With HSE06, we obtain for GaAlS2Se (Cm) (+2.4% uniaxial strain along [010]) a calculated E_g (direct) of 3.066 eV.
With PBEsol, we obtain for PbSi5C4Ge2 (P3m1, No. 156) a mean atomic volume of 14 Å³ per atom.
Calculations on wurtzite BP (uniaxial strain ∥ [11-20]: +3%) with r2SCAN yield a strain energy E_s of 12.81 meV per atom and an applied uniaxial stress (σ > 0 for tension) of 11.63 GPa.
Calculations on Pd5Ag3 (Cmmm, No. 65) (uniaxial [010] strain of +1.6%, laterally clamped) with rMS-RPBEl yield a calculated VBM–CBM gap of 0.0 eV.
With HSE06, we obtain for YSc2GaO (P4/mmm, No. 123) (remark: doubtful: it includes the strain energy of another functional's geometry) a heat of formation of -1.5 eV/atom.
Calculations on Pd2SSe (P-4m2, No. 115) with TM yield a DOS within ~0.2 eV of E_F of 0.281 states/eV per atom and a mean Fermi speed of 2.027 10⁵ m/s.
With r2SCAN, we obtain for Sr2Hf3O8 (C2/m, No. 12) a hole effective mass m_h* harmonically averaged over directions of 2.608 m₀.
Calculations on Ti2TaAl9 (Fmmm) with rev-vdW-DF2 (remark: doubtful: it includes the strain energy of another functional's geometry) yield a heat of formation of -0.4 eV/atom.
Calculations on Cu2GaAlO4 (Pmma, No. 51) with SG4 yield an electron effective mass m* of 0.54 m₀.
Calculations on NaAlHfO4 (I-4, No. 82) with r2SCAN yield a lowest q = 0 optical phonon frequency ν_opt (minus sign if imaginary) of 129.3 1/cm.
With PBEsol+DMFT, we obtain for CrVCoSi (F-43m, No. 216) a maximum dynamically screened moment of a d shell in the paramagnetic state of 0.097 μB, a largest instantaneous d-shell magnetic moment of 1.791 μB and a quasi-particle mass in units of the bare band mass of 1.236.
Calculations on YCdCu (I4mm, No. 107) with r²SCAN+SOC yield a mean atomic volume of 21 Å³ per atom.
Calculations on PtNi5 (P-6m2, No. 187) with PBEsol+SOC yield a DOS within ~0.2 eV of E_F of 2.018 states/eV per atom, a maximum spin magnetic moment on a single atom of 0.690 μB and a highest atom-resolved orbital moment m_L in absolute value of 0.064 μB.
Calculations on Ag2TeF6 (P-31m) with HSE06 yield a lowest q = 0 optical phonon frequency ν_opt (minus sign if imaginary) of -145.3 1/cm.
With r²SCAN+D3(BJ), we obtain for In2Sb2S3Se3 (R3m, No. 160) (-1% (0001) biaxial strain) (remark: without LO-TO splitting) a maximum zone-center phonon frequency (no LO-TO splitting) of 285 1/cm.
With MS-B86bl, we obtain for MoAl (P63/mmc) (on the lattice of TaAl) a DOS within ~0.2 eV of E_F of 0.700 states/eV per atom and a mean Fermi speed of 5.557 10⁵ m/s.
Calculations on CuAl2-type Ta2Ni (I4/mcm) (+1.5% biaxial strain in the (001) plane) with EAM (force field) yield a lowest q = 0 optical phonon frequency ν_opt (minus sign if imaginary) of 78.89 1/cm.
With LDA, we obtain for Zn3HgS3Se (Amm2, No. 38) (remark: doubtful: it includes the strain energy of another functional's geometry) a heat of formation of -0.7 eV/atom.
Calculations on GaPSiS (P3m1, No. 156) with HSE06+D3(BJ) yield a calculated E_g (direct) of 2.798 eV.
Calculations on ZnCdC2N4 (R-3m) (1 + 1 superlattice) with LDA yield an electron effective mass m* of 0.65 m₀.
Calculations on MgYScPt2 (F222, No. 22) with PET-MAD-S 1.6 (machine-learned potential) yield a mean atomic volume of 21 Å³ per atom.
Calculations on Mg2Sc6N (Fm-3m) with LDA yield a heat of formation of -0.5 eV/atom.
With PET-OMat-S (machine-learned potential), we obtain for Ba2Sr2InGa3Al4 (I4mm) a heat of formation of -0.4 eV/atom.
Calculations on RhSn2 (I4/mcm) with WC yield a lowest q = 0 optical phonon frequency ν_opt (minus sign if imaginary) of 86.48 1/cm.